Calculated properties

orthorhombic Nb$_2$SrF$_{11}$ in Ibam, no. 72 | r2SCAN | average QTAIM charge of Sr: 1.78 e | average QTAIM charge of Nb: 2.98 e | average QTAIM charge of F: -0.70 e